Ti3RuZn2 [P4/mmm], +3% uniaxial strain along [001]
functional: r2SCAN+rVV10
density of states within about 0.2 eV of the Fermi level: 0.444 states/eV per atom

monoclinic Al3Y2Si2 [C2/m, No. 12], (100)-plane biaxial strain: -2.4%
functional: r2SCAN+SOC
density of states within about 0.2 eV of the Fermi level: 0.279 states/eV per atom

Na2HgSnS2Te2 [Fmm2], +1.5% uniaxial strain along [001], other dimensions held
functional: PBEsol
density of states within about 0.2 eV of the Fermi level: 0.100 states/eV per atom
energy relative to the unstrained cell: 0.712 meV/atom
uniaxial stress, positive in tension: 0.563 GPa

monoclinic Si7C [Pm, No. 6], (100)-plane biaxial strain: +2%
functional: r2SCAN
density of states within about 0.2 eV of the Fermi level: 0.049 states/eV per atom
energy relative to the unstrained cell: 11.00 meV/atom
mean in-plane stress, positive in tension: 4.930 GPa

tetragonal V5Ta4 [I4/mmm, No. 139]
functional: LDA (VWN)
density of states within about 0.2 eV of the Fermi level: 1.546 states/eV per atom

tetragonal CuPt4Ni3 [P4/mmm, No. 123], +1% axial strain in the [001] direction
functional: HSE06
density of states within about 0.2 eV of the Fermi level: 0.339 states/eV per atom
spin polarisation near the Fermi level: -29.62 %
largest spin moment on one atom: 1.334 μB

IrAl8 [I4/mmm], at 20 GPa
functional: r2SCAN
density of states within about 0.2 eV of the Fermi level: 0.373 states/eV per atom

orthorhombic Pt5Ta3 [Cmmm, No. 65]
functional: v2-sregTM
density of states within about 0.2 eV of the Fermi level: 0.673 states/eV per atom

tetragonal PdRh4La2As3 [P-4m2, No. 115]
functional: r2SCAN
density of states within about 0.2 eV of the Fermi level: 0.524 states/eV per atom

rhombohedral AlZn2La4 [R-3m, No. 166]
functional: HSE06
density of states within about 0.2 eV of the Fermi level: 0.850 states/eV per atom

tetragonal IrNdP [I41md, No. 109]
functional: HSE06
density of states within about 0.2 eV of the Fermi level: 0.363 states/eV per atom
spin polarisation near the Fermi level: 1.07 %
largest spin moment on one atom: 2.866 μB

rhombohedral V2Ta5 [R-3m, No. 166]
functional: EV93
density of states within about 0.2 eV of the Fermi level: 1.461 states/eV per atom